Simulation summary

[DFT (PBE)] gamma-titanium monoaluminide in P4/mmm: density of electronic states g(E) within roughly 0.2 eV on either side of the Fermi level = 0.897 states/eV per atom, ⟨vF⟩ = 3.691 10⁵ m/s
[DFT-LDA] rhombohedral Nb2V2HfN5 in R3m: density of electronic states g(E) within roughly 0.2 eV on either side of the Fermi level = 0.609 states/eV per atom
[DFT-LDA] PtTe in R-3m, +1% biaxial strain in the (0001) plane: density of electronic states g(E) within roughly 0.2 eV on either side of the Fermi level = 0.496 states/eV per atom, ⟨vF⟩ = 7.797 10⁵ m/s, E_strained − E_unstrained = 2.125 meV atom⁻¹, direction-averaged in-plane stress σip (positive for tension) = 1.533 GPa
[DFT (PBE)] tetragonal PtSmSi3 in I4mm: density of electronic states g(E) within roughly 0.2 eV on either side of the Fermi level = 1.772 states/eV per atom, near-EF spin polarization = 83.52 %, highest spin moment of any atom = 5.391 μB
[DFT (PBE)] monoclinic ordered W0.4Mo0.6 in C2/m, +0.75% uniaxial strain along [100]: density of electronic states g(E) within roughly 0.2 eV on either side of the Fermi level = 0.545 states/eV per atom
[DFT (PBEsol)] C49 zirconium disilicide: density of electronic states g(E) within roughly 0.2 eV on either side of the Fermi level = 0.244 states/eV per atom
[rev-vdW-DF2] monoclinic ReNbSe2Te2 in P2/m: density of electronic states g(E) within roughly 0.2 eV on either side of the Fermi level = 0.433 states/eV per atom
[LAK] AuSbTeSe in R3m: density of electronic states g(E) within roughly 0.2 eV on either side of the Fermi level = 0.312 states/eV per atom, ⟨vF⟩ = 9.048 10⁵ m/s
[DFT (PBE)] trigonal NbTiC in P3m1, -0.5% biaxial strain in the (0001) plane: density of electronic states g(E) within roughly 0.2 eV on either side of the Fermi level = 1.000 states/eV per atom, ⟨vF⟩ = 2.525 10⁵ m/s, E_strained − E_unstrained = 0.899 meV atom⁻¹, direction-averaged in-plane stress σip (positive for tension) = -2.165 GPa
[revPBE] Co2Pd2GeSi3 in Pm: density of electronic states g(E) within roughly 0.2 eV on either side of the Fermi level = 0.314 states/eV per atom
[DFT-LDA] cubic OsSr2GeO6 in Fm-3m: density of electronic states g(E) within roughly 0.2 eV on either side of the Fermi level = 0.611 states/eV per atom, highest spin moment of any atom = 0.000 μB
[rVV10] TiMoS2Se2 in P3m1 (remark: doubtful): density of electronic states g(E) within roughly 0.2 eV on either side of the Fermi level = 0.194 states/eV per atom
[rSCAN] BaLu2Ti in P-6m2: density of electronic states g(E) within roughly 0.2 eV on either side of the Fermi level = 1.044 states/eV per atom, ⟨vF⟩ = 3.002 10⁵ m/s
[DFT-LDA] trigonal ordered W0.5Mo0.5N in P3m1, +1.5% biaxial strain in the (10-10) plane (remark: doubtful: the average over energy may be far from the value at the Fermi level itself, and can even change the other way): density of electronic states g(E) within roughly 0.2 eV on either side of the Fermi level = 0.642 states/eV per atom
[DFT (PBEsol)] hexagonal ZrN (zirconium(III) nitride) in P63/mmc, on the lattice of TaN: density of electronic states g(E) within roughly 0.2 eV on either side of the Fermi level = 0.456 states/eV per atom, ⟨vF⟩ = 5.407 10⁵ m/s, Hill-averaged shear modulus GH = 168.7 GPa, VRH Young's modulus = 445.2 GPa, elastic constant C11 = 624.8 GPa, elastic constant C12 = 298.9 GPa; vs experimental value: unstrained ZrN (cubic rocksalt, Fm-3m): shear modulus 157 GPa; unstrained ZrN (fcc, Fm-3m): Young's modulus 510 GPa
[DFT (PBEsol)] TaNb4N5 in Amm2, +2.25% biaxial strain in the (001) plane: density of electronic states g(E) within roughly 0.2 eV on either side of the Fermi level = 0.081 states/eV per atom, direction-averaged in-plane stress σip (positive for tension) = 15.90 GPa